Computed values

With DD-PBE0 on HSE06 geometries, we obtain for a nearest-neighbor Y_Zr–N_O pair in ordered Hf0.5Zr0.5O2 [Pc, No. 7] (polar orthorhombic phase, Hf and Zr in alternate (001) planes, charge +3, spin 1/2, on the O site with 1 Hf and 2 Zr at a mean 2.11 Å, about C1 symmetry, nucleus: O with 2 Hf at 2.06 to 2.36 Å and 2 Zr at 2.16 to 2.22 Å, 3.5 Å from the atom with the most spin) (remark: the sign means little, as η is near 1) an electric quadrupole interaction constant eQV_zz/h of O-17 of 0.99 MHz.

With r2SCAN on HSE06 geometries, we obtain for a nearest-neighbor Ti_Zr–Ge_Zr pair in monoclinic zirconia [P21/c, No. 14] (charge +1, spin 1/2, about C1 symmetry, nucleus: O with 1 Ti at 1.91 Å and 2 Zr at 2.11 to 2.14 Å, 2.57 Å from the atom with the most spin) (remark: a lower, rearranged state exists) an electric quadrupole interaction constant eQV_zz/h of O-17 of -1.42 MHz and a Voronoi spin population of the atom of 0.020 electrons.

With r2SCAN on HSE06 geometries, we obtain for Cl on O's site next to Zr on Al's site in alpha-Al2O3 [R-3c] (charge +1, spin 1/2, about C1 symmetry, nucleus: O with 3 Al at 1.80 to 1.96 Å and 1 Zr at 2.02 Å, 2.02 Å from the atom with the most spin) an electric quadrupole interaction constant eQV_zz/h of O-17 of 2.24 MHz and a Voronoi spin population of the atom of 0.060 electrons.

With DD-PBE0 on HSE06 geometries, we obtain for a nearest-neighbor O_i–W_Hf pair in m-hafnium oxide (charge +1, spin 1/2, about C1 symmetry, nucleus: O with 3 Hf at 2.03 to 2.17 Å, 2.58 Å from the atom with the most spin) (remark: this charge is never the stable one; the sign means little, as η is near 1) an electric quadrupole interaction constant eQV_zz/h of O-17 of 0.90 MHz.

With r2SCAN on HSE06 geometries, we obtain for a nearest-neighbor V_Si–Ti_Hf pair in hafnon (hafnium silicate) (charge -1, spin 1/2, about C2v symmetry, nucleus: O with 1 O at 1.31 Å and 2 Hf at 2.14 to 2.81 Å, with the most spin, mean of 2 alike) (remark: the sign means little, as η is near 1) an electric quadrupole interaction constant eQV_zz/h of O-17 of -14.1 MHz.